Pt1 Rh1 in #123 by CHGNet 0.3.0 (machine-learned potential) => volume 15 Å³/atom
Ti2NBr in P-6m2, -1% biaxial strain in the (0001) plane by PET-OMat-S (machine-learned potential) => volume 13 Å³/atom
Sn2HfGeN4 in Cm, +2.25% uniaxial strain along [100] by DFT (PBE) => volume 16 Å³/atom
Au2 Br3 I3 K2 in #42 by SevenNet-0 (machine-learned potential) => volume 38 Å³/atom